DFT-PBEsol gives Mg substituting for Ni at the Σ5 (310)[001] symmetric tilt grain boundary in NiAl with the CsCl structure (1 solute atom per 0.78 nm²) (remark: not checked against measurements) an energy change on moving the solute from a substitutional site in bulk NiAl to the most stable segregation site of -1.16 eV.